Calculated properties

When a Bi4Ba3O12(211) slab [Im-3m, No. 229] is calculated with r2SCAN meta-GGA, the E_surf is 0.84 J m-2.